Computed values

Calculations on Sc<sub>3</sub>Mg<sub>4</sub>Al (Immm, No. 71) with r2SCAN yield a states at the Fermi level of 0.68 per eV per atom.
Calculations on HfAuGe<sub>2</sub> (P4/nmm, No. 129) with r2SCAN yield a states at the Fermi level of 0.36 per eV per atom.